At the PBEsol+SOC level, Fe3Ir in Pmmn shows a net magnetization of 0.00 μ_B/atom.

At the r²SCAN level, BaMnF4 (010) in Cmc21, no. 36 (22.6 Å thick layer) (remark: not the ground state) shows a net magnetization of 0.83 μ_B/atom.

According to PBEsol, a (001) film of LuSn2 (about 8 Å thick, with Dy for the outermost Lu) has a net magnetization of 0.77 μ_B/atom.

According to r²SCAN, the (100) surface of Li3UO4 in I4/mmm (8.9 Å film) has a net magnetization of 0.12 μ_B/atom.

At the HSE06 level, V2AgO6 (100) in P-1, no. 2 (6.9 Å thick layer) (remark: doubtful) shows a net magnetization of 0.11 μ_B/atom.

According to HSE06, UCu2Si2 (100) in I4/mmm, no. 139 (3.9 Å thick layer) has a net magnetization of 0.62 μ_B/atom.

At the OFR2 level, FeIr5 in Cm, no. 8 shows a net magnetization of 0.51 μ_B/atom.

At the HSE06 level, a thin (101)-oriented layer of Mn2Co4Ga2C (thickness ≈ 8 Å, indices referred to the ordered cell, Fe substituted for the outermost Co) shows a net magnetization of 1.78 μ_B/atom.

At the PBEsol level, VIn2Ga2 in Fmmm, no. 69 shows a net magnetization of 0.13 μ_B/atom.

At the PBEsol level, Fe5Pt4Pd in P2/m shows a net magnetization of 1.60 μ_B/atom.

At the HSE06 level, Fe2Pt3 in Fdd2, no. 43 shows a net magnetization of 1.61 μ_B/atom.

According to EV93, Mn2Co3PtNi2 in Cmmm, no. 65 has a net magnetization of 1.65 μ_B/atom.

At the vdW-DF-C09 level, YMn2Si2 (100) in I4/mmm, no. 139 (5.8 Å thick layer) shows a net magnetization of 0.78 μ_B/atom.

According to HSE06, the (100) surface of LaVNiP2 in I-4m2 (3.8 Å film) has a net magnetization of 0.40 μ_B/atom.

According to PBEsol, NpIr2Si2 in P4/nmm (remark: not the ground state) has a net magnetization of 0.69 μ_B/atom.

At the HSE06 level, Fe4ZnGa (010) in C2/m, no. 12 (8.1 Å thick layer) shows a net magnetization of 1.89 μ_B/atom.

At the r²SCAN level, a thin (10-11)-oriented layer of BaFe2H6 (thickness ≈ 9 Å, indices referred to the ordered cell, Cl substituted for the outermost H) (remark: doubtful: the cells may differ in a second way, such as a distortion that only some of them made, so their differences needn't come from the stated change) shows a net magnetization of 0.59 μ_B/atom.

According to r²SCAN, Fe4Rh5Zn (110) in P4/mmm, no. 123 (6.3 Å thick layer) has a net magnetization of 1.79 μ_B/atom.

According to PBEsol+SOC, RbEuS2 in R-3m, no. 166 has a net magnetization of 1.49 μ_B/atom.

At the r2SCAN+rVV10 level, Rh5NiAl4 in P4/mmm, no. 123 shows a net magnetization of 0.18 μ_B/atom.

At the PBEsol level, ScHfIrCo in F-43m, no. 216 shows a net magnetization of 0.22 μ_B/atom.

According to PBEsol, CoPtAl2 in P21, no. 4 has a net magnetization of 0.15 μ_B/atom.

According to HISS, KPrO2 in R-3m, no. 166 has a net magnetization of 0.50 μ_B/atom.

At the LDA level, Ba2SnPbOs2O12 in C2, no. 5 shows a net magnetization of 0.02 μ_B/atom.

According to r²SCAN, FePd6Au5 in Cmmm has a net magnetization of 0.38 μ_B/atom.

According to r2SCAN+rVV10, FeIr2 (100) in C2/m, no. 12 (9.3 Å thick layer) (remark: not the ground state) has a net magnetization of 1.21 μ_B/atom.

According to PBEsol, MgMnCu2S4 (100) in I-42m, no. 121 (10.6 Å thick layer) has a net magnetization of 0.50 μ_B/atom.

According to PBEsol+SOC, MoNi8 (100) in I4/mmm, no. 139 (3.7 Å thick layer) has a net magnetization of 0.35 μ_B/atom.

According to r2SCAN+D3(BJ)-ATM, a two-dimensional (2D) nanosheet of 2H-VSe2 in P63/mmc, no. 194 (number of layers: 1) has a net magnetization of 0.33 μ_B/atom.

At the PBEsol level, FeCoSi (010) in Pnma, no. 62 (5.6 Å thick layer) shows a net magnetization of 1.02 μ_B/atom.

At the r²SCAN level, a thin (110)-oriented layer of WCr3 (approx. thickness 8 Å, Fe instead of the outermost Cr) (remark: doubtful) shows a net magnetization of 0.96 μ_B/atom.

At the r²SCAN level, Cs2RhF6 in P-3m1, no. 164 shows a net magnetization of 0.11 μ_B/atom.